Calculated properties

Task: estimate the r2SCAN+rVV10 result for SrIr (space group P63/mmc).
Answer: resistivity–mean free path product along the worst axis 217 ×10⁻¹⁶ Ω m²